First-principles data

AlEt3 adsorbed on bare bixbyite Y2O3(111), coverage 0.52 per nm², intact; r²SCAN+rVV10; d_min(C_ads-Y_surf): 2.78 Å; d_min(Al_ads-O_surf): 1.80 Å; largest change in aluminum-carbon bond length on adsorption: 0.096 Å; largest change in carbon-hydrogen bond length on adsorption: 0.014 Å